DFT results

According to r²SCAN, B_Si–C_i in 4H-silicon carbide (space group No. 186) (4H polytype, charge -1, on the Si site with 4 C at 1.88 to 1.89 Å, atom: B with 3 C at 1.48 to 1.61 Å, part of the defect) has a Bader charge of B (ground state) of 1.88 e.